According to rev-vdW-DF2, the surface reaction CH2CC* + O* ⟶ CHCC* + OH* on the Ru(10-11) slab (remark: this method missed its lab check) has an activation barrier from the separately adsorbed reactants of 1.70 eV.
According to r²SCAN+rVV10//rev-vdW-DF2, the reaction Mo(CH2CHCH2)* + O* → Mo* + CH2CH(CH2)O* on Mo(111) (remark: the same calculation in rev-vdW-DF2 missed its lab check; the saddle has no imaginary mode on a rigid slab; the saddle is only one stage's, and another may be higher; DFT didn't follow the whole path) has an activation barrier from the separately adsorbed reactants of 2.25 eV.
At the rev-vdW-DF2 level, the reaction HF* + O* → OH* + F* on Ir(211) (remark: this method missed its lab check) shows an activation barrier from the separately adsorbed reactants of 0.04 eV.
According to r²SCAN+rVV10//rev-vdW-DF2, the reaction Rh(cod)(Cp)* + O* → Rh(cyclo[CH2CH2CHCHCH2CHCHCH])(Cp)* + OH* on Rh(111) precovered with 7.6 O per nm² (1.57 nm² cell, cod: 1,5-cyclooctadiene) (remark: the same calculation in rev-vdW-DF2 missed its lab check on clean surfaces' barriers; the layer rearranges into a higher form than its reference, and a lower one may exist; the search may have missed a lower arrangement of the layer; the slab's lower magnetic state isn't used) has an activation barrier from the separately adsorbed reactants of 0.95 eV.